r2SCAN meta-GGA predicts that ordered Ge0.75Si0.25 (C2/m, #12) has a closest contact distance among atoms other than hydrogen of 2.354 Å.

DFT (PBE) predicts that Sn2GeSi (C2/m) has a closest contact distance among atoms other than hydrogen of 2.456 Å.

DFT (PBEsol) predicts that Si (C2/m, #12) has a closest contact distance among atoms other than hydrogen of 2.318 Å.

DFT (PBE) gives GeSi2 (C2/m, #12) a closest contact distance among atoms other than hydrogen of 2.373 Å.

DFT (PBE) predicts that SnGe (P21/m) has a closest contact distance among atoms other than hydrogen of 2.518 Å.

DFT (PBE) predicts that SnSiGe (Cm, #8) has a closest contact distance among atoms other than hydrogen of 2.428 Å.